DFT results

| Crystal | Symmetry | Case | Method | Surface energy σ [J/m^2] |
|---|---|---|---|---|
| Sn2Nb | I4/mcm | (101) surface, d_slab = 4.3 Å | r²SCAN | 0.89 |